First-principles data

At the HSE06@PBE level, an isolated sheet of platinum dioxide (parallel-stacked bilayer, O on top of O) shows an ionization potential of 8.09 eV. At the DFT (PBE) level, WCrN2 (Pmma) (remark: doubtful) shows a theoretical density of 11.81 g/cc, an avg. NN distance rNN of 2.105 Å, a lattice parameter a of 5.521 Å, a lattice constant b of 2.797 Å, a unit cell dimension c of 4.804 Å and a Cr–neighbour distance averaged over the 6 closest atoms of 2.103 Å.